Calculated properties

compound; theory; tuned amount of Fock exchange in the short range [%]; spread of the Wannier function used for tuning [Å²]
rosiaite-type CaO6Sb2; an optimally tuned hybrid (PBE-based); 26.5; 0.93